| Crystal | Space group | Method | Calculated band gap [eV] |
|---|---|---|---|
| BaAgAl6 | P4/mmm | DFT-r2SCAN | 0.00 |
| AgCoF3 | R-3c | DFT-HSE06 | 3.03 |